First-principles data

2H-tungsten telluride
functional: HSE06@PBE
computed minimum direct band gap: 1.507 eV